Zr4C3N (P6_3/mmc, hexagonal) | r²SCAN | formation energy: -1.19 eV/atom
ScLu2Te3 (R-3, rhombohedral) | r²SCAN | formation energy: -1.31 eV/atom
Mo2MnO7 (P6_3/m, hexagonal) | r²SCAN+U | formation energy: -1.97 eV/atom
K3ReO2(CN)4 (P-1) | r²SCAN | density: 2.72 g/cm3 | E_coh: 5.31 eV/atom
α-BaZn2As2 (Pnma) | r²SCAN+rVV10 | shear elastic modulus: 36 GPa | Young modulus: 91 GPa
IrOsW (Pnma, orthorhombic) | r²SCAN | density: 21.43 g/cm3 | E_coh: 7.91 eV/atom | total DOS at the Fermi energy: 0.65 per eV per atom
NbNaF6 (Fm-3m, cubic) | r²SCAN | formation energy: -3.36 eV/atom
PtFeF5 (P-1, triclinic) | r²SCAN+U | net spin moment: 0.00 Bohr magnetons per atom
CuLuSrS3 (Cmcm, orthorhombic) | r²SCAN+rVV10 | formation energy: -1.94 eV/atom
Pt3Rb2O8 (R-3m, rhombohedral) | r²SCAN+rVV10 | cell volume per atom: 15.8 Å^3/atom
Zr4CSb2 (I4/mmm, tetragonal) | r²SCAN | net spin moment: 0.00 Bohr magnetons per atom
NaPF6 (Fm-3m, cubic) | PBE | net spin moment: 0.00 Bohr magnetons per atom
CuAgRbS2 (I-4m2, tetragonal) | r²SCAN | formation energy: -0.53 eV/atom
N3S4Cl (P2_1/m, monoclinic) | r²SCAN+D4 | formation energy: 0.34 eV/atom
ilmenite-type CuVO3 (R-3) | PBE | cell volume per atom: 10.2 Å^3/atom
Al3MoTi4 (I4/mmm, tetragonal), (001) facet | r²SCAN | surface formation energy: 1.94 J m-2